First-principles data

Crystal & Symmetry & Functional & B_0 [GPa] \\
\hline
VAl₅ & P6₃22, No. 182 & PET-OMAD-S (machine-learned potential) & 119 \\